GeSb2STe3, sheet, two layers, turned 180°, Te over Sb by rev-vdW-DF2 (remark: doubtful: the k-mesh, or the interpolation on it, may be too coarse) → electron work function 4.43 eV
TaS<sub>2</sub>, isolated sheet, bilayer, one layer rotated by 180°, S directly above Ta by PBE+D3(BJ) → electron work function 5.93 eV
NbSe<sub>2</sub>, isolated sheet, bilayer, parallel stacking, Se over Se by DFT (LDA) → electron work function 5.81 eV
VS<sub>2</sub>, isolated sheet, bilayer, parallel stacking, S over S by PBE+D3(BJ) → electron work function 5.48 eV